Q: What does r²SCAN ΔSCF on r²SCAN+rVV10 geometries give for a W atom (bonded to 5 Cl, and to O of the surface) of intact adsorbed WCl5 on α-cristobalite SiO2(101) with 4.9 single silanols per nm² (coverage 0.61 per nm²) (remark: not checked against measurements; about the mean of a spin-split line; less sure for a transition metal in a compound)?
A: The W 4f7/2 binding energy shift relative to W bonded to 6 F in gas-phase WF6 is -4.84 eV, the initial-state contribution to the tungsten 4f7/2 chemical shift from tungsten with 6 bonded fluorine neighbours in WF6 vapour is -2.89 eV and the final-state contribution to the W 4f7/2 core-level shift relative to W bonded to 6 F in gas-phase WF6 is -1.95 eV.

Q: What does r²SCAN+rVV10 give for a Si atom (in Cl3Si; bonded to 3 Cl, and to O of the surface) of reacted SiCl4 (split into Cl3Si (on O) and Cl (on Al)) on (1-102) face of alpha-phase Al2O3, hydroxylated to 4.1 terminally bound and 4.1 bridge-bonded OH per nm² (adsorbate coverage of 0.82 per nm²) (remark: other products may be lower)?
A: The smallest bond length d(Si–Cl) is 2.01 angstrom, the max. Si-Cl bond distance is 2.05 angstrom, the d(Si–O_surf) is 1.63 angstrom and the height above the topmost non-hydrogen atom of the adsorbate-free surface is 1.4 angstrom.

Q: What does r²SCAN ΔSCF on r²SCAN+rVV10 geometries give for a C atom (bonded to 3 H and C) of intact adsorbed (1,3-cyclohexadiene)(methylcyclopentadienyl)iridium on bare Ir(111) slab (adsorbate coverage of 0.98 per nm²) (remark: not checked against measurements; partly dissociated, with a bond stretched by over 18%)?
A: The core-level C 1s binding-energy shift (relative to C bonded to 3 H and C in gaseous Ir(MeCp)(chd), after adding the adsorbate-free surface's work function) is -0.81 eV and the initial-state part of the C 1s shift (relative to C bonded to 3 H and C in gaseous Ir(MeCp)(chd), after adding the adsorbate-free surface's work function) is 1.29 eV.

Q: What does r2SCAN meta-GGA give for a Ga atom (bonded to 5 O; 3.41 Å from the defect) at an O vacancy holding one H (charge +1; as H on metal; the missing O was bonded to 1 Ga and 3 Zn; nearest metals Zn at 1.9 Å, Zn at 1.9 Å, Ga at 2.4 Å, Zn at 3.0 Å and Ga at 3.4 Å) in amorphous oxide with a metal composition of In:Ga:Zn = 1:3:2 (remark: not checked against measurements; a learned potential made the glass; without the cell's charged background, about 0.2 eV higher per unit of positive charge; with the core hole its sign may differ)?
A: The initial-state Ga 1s core-level binding energy shift relative to the Ga average in the defect-free film is 0.07 eV and the initial-state ΔBE(Ga 1s) vs. the same atom without the defect is 0.21 eV.